Substitutional Re on the Ti site in TiSi (Pnma) was studied in r²SCAN, where its Bader charge of Re equals -0.48 e, its magnetic moment of Re equals 0 μB, its relaxation volume equals -4.3 Å³, its shortest Re-Si distance equals 2.51 Å and its shortest Re-Ti distance equals 3.20 Å.
Re on Zr's site in ZrC (Fm-3m) was studied in r²SCAN, where its Bader charge of Re equals 1.34 e, its magnetic moment of Re equals 0 μB, its relaxation volume equals -7.6 Å³ and its shortest Re-C distance equals 2.10 Å.
Within r²SCAN, an extra Re atom in amorphous NbN (relaxed from the largest voids, mean over sites) (remark: a learned potential made the glass) is found to have a Bader charge of Re (at rest) of 0.24 e, a Bader volume of Re (at rest) of 17.3 Å³, a magnetic moment of Re (at rest) of 0 μB and a distance from Re to its nearest atom (at rest) of 2.02 Å.
one Re atom on free-standing graphene with a divacancy rebuilt as three pentagons and three heptagons (where it lands) was studied in r²SCAN+rVV10, where its Bader charge of Re equals 1.19 e, its Hirshfeld moment of Re equals 1.13 μB, its net spin moment equals 1 μB and its shortest Re-C distance equals 1.94 Å.